Simulation summary

1. Sn₄Ir₄Ti₄Li₃Na (P4̄3m): MACE-MPA-0 (machine-learned potential) transverse wave speed cT in a polycrystalline solid 2.375 km/s, elastic Debye temperature θD 315.4 K
2. LaMgPd2Hg (F222): GGA-PBEsol near-Fermi-level density of states (DOS, window half-width ≈ 0.4 eV) 0.524 states/eV per atom
3. Hf₈C₄N (R3̄m), Zr incorporated on the Hf sublattice (3-fold site), 1 in every 16 substituted: SevenNet-0 (machine-learned potential) substitutional energy 0.2 eV
4. WZn₂MgN₄ (I4̄2m), Au incorporated on the Mg sublattice, 1 in every 5 substituted: LDA net μ_spin per cell 0.997 μB, highest spin magnetic moment among all atomic sites 0.298 μB
5. ZrIr5P (P4/mmm), Nb substituting for Zr, 1 in 4: GGA-PBEsol near-Fermi-level density of states (DOS, window half-width ≈ 0.4 eV) 0.549 states/eV per atom
6. PtPb2 (I4/mcm): HSE near-Fermi-level density of states (DOS, window half-width ≈ 0.4 eV) 0.420 states/eV per atom
7. SrPO₃F (strontium monofluorophosphate) (P2₁/c), H incorporated on the F sublattice, 1 in every 4 substituted: SevenNet-0 (machine-learned potential) substitutional energy 3.4 eV
8. Be₂MgP₂ (112̄0) (P3̄m1), 7.3 Å slab: r²SCAN calculated bandgap 1.7 eV